Computed values

When a substitutional Lu impurity at the Hf site (Lu_Hf) in o-hafnium(IV) oxide (#29) (charge +1, spin 1, about C1 symmetry, nucleus: O with 3 Hf at 2.07 to 2.17 Å, 2.73 Å from the atom with the most spin) is calculated with HSE06 (remark: a lower, rearranged state exists; the electron may be partly the host's own), the smallest-magnitude principal value of the ¹⁷O hyperfine tensor is 0.48 MHz, the intermediate-magnitude principal value of the ¹⁷O hyperfine tensor is 0.58 MHz, the ¹⁷O A-tensor eigenvalue of largest magnitude is -11.5 MHz and the A_iso^core(¹⁷O) is 3.34 MHz.